1. TaAg2Cu3 (P4mm), under an applied pressure of 4 GPa: TM electronic DOS in a window of about ±0.2 eV centered on the Fermi energy 0.512 states/eV per atom
2. Hg4SSe2Te (P4/mmm), lattice fixed to that of Pb4SSe2Te: DFT (LDA) electronic DOS in a window of about ±0.2 eV centered on the Fermi energy 0.750 states/eV per atom
3. CrB-type yttrium monosilicide: hybrid DFT (HSE06) electronic DOS in a window of about ±0.2 eV centered on the Fermi energy 0.420 states/eV per atom, Fermi-surface average of vF 5.526 10⁵ m/s
4. TiMoSi3C5 (P3m1), (0001) in-plane biaxial strain of +2%, no out-of-plane cell relaxation: DFT-PBEsol electronic DOS in a window of about ±0.2 eV centered on the Fermi energy 0.341 states/eV per atom, E(ε) − E(0) 13.56 meV per atom, average in-plane normal stress (+ tensile, − compressive) 9.219 GPa
5. NbWRhCu (Pmm2): r²SCAN+SOC electronic DOS in a window of about ±0.2 eV centered on the Fermi energy 0.615 states/eV per atom, Fermi-surface average of vF 4.341 10⁵ m/s
6. PtCu (P4/nmm): r²SCAN+SOC electronic DOS in a window of about ±0.2 eV centered on the Fermi energy 0.568 states/eV per atom, Fermi-surface average of vF 5.295 10⁵ m/s
7. TaW2N3 (P4/mmm): LDA+SOC electronic DOS in a window of about ±0.2 eV centered on the Fermi energy 0.234 states/eV per atom
8. TiNbSe4 (P2/m): r²SCAN+D3(BJ) electronic DOS in a window of about ±0.2 eV centered on the Fermi energy 0.460 states/eV per atom
9. ZrTiV2N2 (Pm): HISS electronic DOS in a window of about ±0.2 eV centered on the Fermi energy 0.341 states/eV per atom
10. Cu2AgZn (P4mm): AM05 electronic DOS in a window of about ±0.2 eV centered on the Fermi energy 0.289 states/eV per atom, Fermi-surface average of vF 10.58 10⁵ m/s
11. Co5Al4Si (P4/mmm): AM05 electronic DOS in a window of about ±0.2 eV centered on the Fermi energy 0.623 states/eV per atom, electron spin polarization in an energy window around EF 9.08 %, highest spin magnetic moment among all atomic sites 0.341 μ_B
12. ScZrS (P4/nmm): HISS electronic DOS in a window of about ±0.2 eV centered on the Fermi energy 0.453 states/eV per atom
13. WMnMoAl (F-43m), lattice fixed to that of WMnFeAl: DFT-PBEsol electronic DOS in a window of about ±0.2 eV centered on the Fermi energy 0.950 states/eV per atom, Fermi-surface average of vF 3.437 10⁵ m/s, highest spin magnetic moment among all atomic sites 0.000 μ_B
14. LaScPt2Zn (I-4m2), (001) in-plane biaxial strain of +3%, no out-of-plane cell relaxation: hybrid DFT (HSE06) electronic DOS in a window of about ±0.2 eV centered on the Fermi energy 0.564 states/eV per atom, E(ε) − E(0) 23.96 meV per atom, average in-plane normal stress (+ tensile, − compressive) 5.645 GPa
15. Ti2SiC (P4/mmm), uniaxial ε_[100] = +1%, ε⊥ = 0: MS1 electronic DOS in a window of about ±0.2 eV centered on the Fermi energy 0.151 states/eV per atom, Fermi-surface average of vF 4.151 10⁵ m/s, E(ε) − E(0) 1.145 meV per atom, σ_uniaxial (tensile > 0) 2.900 GPa
16. Ag4Mg2InGa (P4/mmm): DFT-PBEsol electronic DOS in a window of about ±0.2 eV centered on the Fermi energy 0.204 states/eV per atom, GH 27.12 GPa, modulus of elasticity (Hill average) 73.54 GPa, ν_VRH 0.356, polycrystalline P-wave velocity 3.920 km/s, transverse sound velocity vt of the polycrystalline aggregate 1.854 km/s